Simulation summary

Ag2N2C2SO (space group Pm, no. 6) | r²SCAN+D3(BJ) (remark: doubtful: the cell and its end members may not have kept one structure) | mixing enthalpy with respect to P21/m AgNCO and P21/m AgNCS: 33.05 meV per atom